Simulation summary

| Formula | Symmetry | System | Method | Remark | Result |
|---|---|---|---|---|---|
| fluorite-type PtAl2 | Fm-3m | r2SCAN structure | r2SCAN + SOC + Boltzmann transport with a constant mean free path | the same calculation in r2SCAN missed its lab check | ordinary weak-field Hall coefficient at 295 K (negative if electron-like) 0.559 ×10⁻¹⁰ m³/C |
| epsilon-Cu3Sn | Pmmn | structure optimized with r2SCAN, axes chosen so that b > c > a | HSE06 + Boltzmann transport with a constant relaxation time | the same calculation in r2SCAN missed its lab check on Hall coefficients for a constant mean free path | ordinary weak-field Hall coefficient at 295 K (negative if electron-like) (field along a) 0.356 ×10⁻¹⁰ m³/C; ordinary weak-field Hall coefficient at 295 K (negative if electron-like) (field along b) 0.623 ×10⁻¹⁰ m³/C; ordinary weak-field Hall coefficient at 295 K (negative if electron-like) (field along c) 1.35 ×10⁻¹⁰ m³/C; ordinary weak-field Hall coefficient at 295 K (negative if electron-like) (averaged over directions) 0.777 ×10⁻¹⁰ m³/C |
| LaB2C2 | P4/mbm | relaxed using the r2SCAN functional | HSE06 + Boltzmann transport with a constant mean free path | the same calculation in r2SCAN missed its lab check | ordinary weak-field Hall coefficient at 295 K (negative if electron-like) (field along a) -2.86 ×10⁻¹⁰ m³/C; ordinary weak-field Hall coefficient at 295 K (negative if electron-like) (field along c) -3.08 ×10⁻¹⁰ m³/C; ordinary weak-field Hall coefficient at 295 K (negative if electron-like) (averaged over directions) -2.93 ×10⁻¹⁰ m³/C |
| CsCl-type LiAg | - | - | RPBE + Boltzmann transport with electron-phonon scattering | the same calculation in r2SCAN missed its lab check on Hall coefficients for a constant mean free path | ordinary weak-field Hall coefficient at 295 K (negative if electron-like) -0.781 ×10⁻¹⁰ m³/C; phonon-limited Hall mobility at 295 K 11 cm²/(V s) |
| BaNi2P2 | I4/mmm | relaxed using the r2SCAN functional | HSE06 + Boltzmann transport with a constant relaxation time | the same calculation in r2SCAN missed its lab check on Hall coefficients for a constant mean free path; a component's sign depends on the scattering that is assumed; so anisotropic that a polycrystal's value can lie far from the mean | ordinary weak-field Hall coefficient at 295 K (negative if electron-like) (field along a) -0.686 ×10⁻¹⁰ m³/C; ordinary weak-field Hall coefficient at 295 K (negative if electron-like) (field along c) -0.361 ×10⁻¹⁰ m³/C; ordinary weak-field Hall coefficient at 295 K (negative if electron-like) (averaged over directions) -0.578 ×10⁻¹⁰ m³/C |
| MoZn7 | Fm-3m | r2SCAN structure | r2SCAN + Boltzmann transport with a constant mean free path | this method missed its lab check | ordinary weak-field Hall coefficient at 295 K (negative if electron-like) -2.62 ×10⁻¹⁰ m³/C |
| Ca6Cu2Sn7 | C2/m | r²SCAN geometry, b < c < a setting | LAK + Boltzmann transport with a constant relaxation time | the same calculation in r2SCAN missed its lab check on Hall coefficients for a constant mean free path; so anisotropic that a polycrystal's value can lie far from the mean | ordinary weak-field Hall coefficient at 295 K (negative if electron-like) (averaged over directions) 6.74 ×10⁻¹⁰ m³/C |
| LuPdGa2 | Cmcm | structure optimized with r2SCAN, axes chosen so that b > c > a | PBEsol + Boltzmann transport with a constant mean free path | the same calculation in r2SCAN missed its lab check | ordinary weak-field Hall coefficient at 295 K (negative if electron-like) (field along a) 3.47 ×10⁻¹⁰ m³/C; ordinary weak-field Hall coefficient at 295 K (negative if electron-like) (field along b) 6.30 ×10⁻¹⁰ m³/C; ordinary weak-field Hall coefficient at 295 K (negative if electron-like) (field along c) 3.31 ×10⁻¹⁰ m³/C; ordinary weak-field Hall coefficient at 295 K (negative if electron-like) (averaged over directions) 4.36 ×10⁻¹⁰ m³/C |
| LaIr4B4 | P42/n | relaxed using the r2SCAN functional | HSE06 + Boltzmann transport with a constant relaxation time | the same calculation in r2SCAN missed its lab check on Hall coefficients for a constant mean free path; so anisotropic that a polycrystal's value can lie far from the mean | ordinary weak-field Hall coefficient at 295 K (negative if electron-like) (field along a) 6.30 ×10⁻¹⁰ m³/C; ordinary weak-field Hall coefficient at 295 K (negative if electron-like) (field along c) -24.9 ×10⁻¹⁰ m³/C; ordinary weak-field Hall coefficient at 295 K (negative if electron-like) (averaged over directions) -4.11 ×10⁻¹⁰ m³/C |
| Sc5Re2C7 | Cmmm | r²SCAN geometry, c < a < b setting | PBEsol + Boltzmann transport with a constant relaxation time | the same calculation in r2SCAN missed its lab check on Hall coefficients for a constant mean free path; a component's sign depends on the scattering that is assumed; so anisotropic that a polycrystal's value can lie far from the mean | ordinary weak-field Hall coefficient at 295 K (negative if electron-like) (field along a) 9.19 ×10⁻¹⁰ m³/C; ordinary weak-field Hall coefficient at 295 K (negative if electron-like) (field along b) 2.48 ×10⁻¹⁰ m³/C; ordinary weak-field Hall coefficient at 295 K (negative if electron-like) (field along c) 19.7 ×10⁻¹⁰ m³/C; ordinary weak-field Hall coefficient at 295 K (negative if electron-like) (averaged over directions) 10.5 ×10⁻¹⁰ m³/C |
| ZrAu3 | Pmmn | r2SCAN structure, axes a < c < b | r2SCAN + SOC + Boltzmann transport with a constant mean free path | the same calculation in r2SCAN missed its lab check; the mean Hall coefficient's sign depends on the scattering that is assumed; so anisotropic that a polycrystal's value can lie far from the mean | ordinary weak-field Hall coefficient at 295 K (negative if electron-like) (field along a) -0.478 ×10⁻¹⁰ m³/C; ordinary weak-field Hall coefficient at 295 K (negative if electron-like) (field along b) 0.664 ×10⁻¹⁰ m³/C; ordinary weak-field Hall coefficient at 295 K (negative if electron-like) (field along c) 0.496 ×10⁻¹⁰ m³/C; ordinary weak-field Hall coefficient at 295 K (negative if electron-like) (averaged over directions) 0.227 ×10⁻¹⁰ m³/C |
| Sc5Ge3 | P63/mcm | relaxed using the r2SCAN functional | LAK + Boltzmann transport with a constant mean free path | the same calculation in r2SCAN missed its lab check | ordinary weak-field Hall coefficient at 295 K (negative if electron-like) (field along a) -4.37 ×10⁻¹⁰ m³/C; ordinary weak-field Hall coefficient at 295 K (negative if electron-like) (field along c) -11.1 ×10⁻¹⁰ m³/C; ordinary weak-field Hall coefficient at 295 K (negative if electron-like) (averaged over directions) -6.61 ×10⁻¹⁰ m³/C |
| Nb6Zn7 | R-3m | relaxed using the r2SCAN functional | HSE06 + Boltzmann transport with a constant relaxation time | the same calculation in r2SCAN missed its lab check on Hall coefficients for a constant mean free path | ordinary weak-field Hall coefficient at 295 K (negative if electron-like) (field along a) 7.38 ×10⁻¹⁰ m³/C; ordinary weak-field Hall coefficient at 295 K (negative if electron-like) (field along c) -20.9 ×10⁻¹⁰ m³/C; ordinary weak-field Hall coefficient at 295 K (negative if electron-like) (averaged over directions) -2.05 ×10⁻¹⁰ m³/C |
| Au2Al | Pnma | r²SCAN geometry, b < a < c setting | r2SCAN + Boltzmann transport with a constant mean free path | this method missed its lab check | ordinary weak-field Hall coefficient at 295 K (negative if electron-like) (field along a) 2.81 ×10⁻¹⁰ m³/C; ordinary weak-field Hall coefficient at 295 K (negative if electron-like) (field along b) 0.970 ×10⁻¹⁰ m³/C; ordinary weak-field Hall coefficient at 295 K (negative if electron-like) (field along c) 4.80 ×10⁻¹⁰ m³/C; ordinary weak-field Hall coefficient at 295 K (negative if electron-like) (averaged over directions) 2.86 ×10⁻¹⁰ m³/C |
| D022-TiGa3 | I4/mmm | - | PBEsol + Boltzmann transport with electron-phonon scattering | the same calculation in r2SCAN missed its lab check on Hall coefficients for a constant mean free path | ordinary weak-field Hall coefficient at 295 K (negative if electron-like) (field along a) -0.189 ×10⁻¹⁰ m³/C; ordinary weak-field Hall coefficient at 295 K (negative if electron-like) (field along c) 1.64 ×10⁻¹⁰ m³/C; ordinary weak-field Hall coefficient at 295 K (negative if electron-like) (averaged over directions) 0.422 ×10⁻¹⁰ m³/C; phonon-limited Hall mobility at 295 K (from the means over directions) 3.7 cm²/(V s) |
| Ba3Pb5 | Cmcm | r²SCAN geometry, b < a < c setting | PBEsol + Boltzmann transport with a constant mean free path | the same calculation in r2SCAN missed its lab check | ordinary weak-field Hall coefficient at 295 K (negative if electron-like) (field along a) 1.63 ×10⁻¹⁰ m³/C; ordinary weak-field Hall coefficient at 295 K (negative if electron-like) (field along b) 6.08 ×10⁻¹⁰ m³/C; ordinary weak-field Hall coefficient at 295 K (negative if electron-like) (field along c) -5.16 ×10⁻¹⁰ m³/C; ordinary weak-field Hall coefficient at 295 K (negative if electron-like) (averaged over directions) 0.851 ×10⁻¹⁰ m³/C |
| Rh6Sn4B | P63/mmc | relaxed using the r2SCAN functional | HSE06 + Boltzmann transport with a constant mean free path | the same calculation in r2SCAN missed its lab check; a component's sign depends on the scattering that is assumed; so anisotropic that a polycrystal's value can lie far from the mean | ordinary weak-field Hall coefficient at 295 K (negative if electron-like) (field along a) 9.24 ×10⁻¹⁰ m³/C; ordinary weak-field Hall coefficient at 295 K (negative if electron-like) (field along c) -0.710 ×10⁻¹⁰ m³/C; ordinary weak-field Hall coefficient at 295 K (negative if electron-like) (averaged over directions) 5.92 ×10⁻¹⁰ m³/C |
| LuRhGe | Pnma | r²SCAN geometry, b < a < c setting | r2SCAN + SOC + Boltzmann transport with a constant mean free path | the same calculation in r2SCAN missed its lab check | ordinary weak-field Hall coefficient at 295 K (negative if electron-like) (field along a) 3.46 ×10⁻¹⁰ m³/C; ordinary weak-field Hall coefficient at 295 K (negative if electron-like) (field along b) 2.53 ×10⁻¹⁰ m³/C; ordinary weak-field Hall coefficient at 295 K (negative if electron-like) (field along c) -5.40 ×10⁻¹⁰ m³/C; ordinary weak-field Hall coefficient at 295 K (negative if electron-like) (averaged over directions) 0.197 ×10⁻¹⁰ m³/C |
| YNiIn2 | Cmcm | structure optimized with r2SCAN, axes chosen so that b > c > a | HSE06 + Boltzmann transport with a constant relaxation time | the same calculation in r2SCAN missed its lab check on Hall coefficients for a constant mean free path | ordinary weak-field Hall coefficient at 295 K (negative if electron-like) (field along a) 1.96 ×10⁻¹⁰ m³/C; ordinary weak-field Hall coefficient at 295 K (negative if electron-like) (field along b) 3.15 ×10⁻¹⁰ m³/C; ordinary weak-field Hall coefficient at 295 K (negative if electron-like) (field along c) 4.25 ×10⁻¹⁰ m³/C; ordinary weak-field Hall coefficient at 295 K (negative if electron-like) (averaged over directions) 3.12 ×10⁻¹⁰ m³/C |
| LaPt4Ge12 | Im-3 | relaxed using the r2SCAN functional | PBEsol + Boltzmann transport with a constant mean free path | the same calculation in r2SCAN missed its lab check | ordinary weak-field Hall coefficient at 295 K (negative if electron-like) 2.19 ×10⁻¹⁰ m³/C |
| Heusler LuNi2Sn | Fm-3m | relaxed using the r2SCAN functional | r2SCAN + SOC + Boltzmann transport with a constant mean free path | the same calculation in r2SCAN missed its lab check | ordinary weak-field Hall coefficient at 295 K (negative if electron-like) 1.71 ×10⁻¹⁰ m³/C |
| Sc2Pt3Si2 | Pbam | r²SCAN geometry, c < a < b setting | HSE06 + Boltzmann transport with a constant mean free path | the same calculation in r2SCAN missed its lab check; the mean Hall coefficient's sign depends on the scattering that is assumed; so anisotropic that a polycrystal's value can lie far from the mean | ordinary weak-field Hall coefficient at 295 K (negative if electron-like) (field along a) 37.0 ×10⁻¹⁰ m³/C; ordinary weak-field Hall coefficient at 295 K (negative if electron-like) (field along b) -19.5 ×10⁻¹⁰ m³/C; ordinary weak-field Hall coefficient at 295 K (negative if electron-like) (field along c) -1.09 ×10⁻¹⁰ m³/C; ordinary weak-field Hall coefficient at 295 K (negative if electron-like) (averaged over directions) 5.46 ×10⁻¹⁰ m³/C |
| BaPtSi | P213 | relaxed using the r2SCAN functional | PBEsol + Boltzmann transport with a constant mean free path | the same calculation in r2SCAN missed its lab check | ordinary weak-field Hall coefficient at 295 K (negative if electron-like) 13.8 ×10⁻¹⁰ m³/C |
| Li2AgGe | R-3m | relaxed using the r2SCAN functional | r2SCAN + SOC + Boltzmann transport with a constant mean free path | the same calculation in r2SCAN missed its lab check; so anisotropic that a polycrystal's value can lie far from the mean | ordinary weak-field Hall coefficient at 295 K (negative if electron-like) (field along a) 4.40 ×10⁻¹⁰ m³/C; ordinary weak-field Hall coefficient at 295 K (negative if electron-like) (field along c) 4.04 ×10⁻¹⁰ m³/C; ordinary weak-field Hall coefficient at 295 K (negative if electron-like) (averaged over directions) 4.28 ×10⁻¹⁰ m³/C |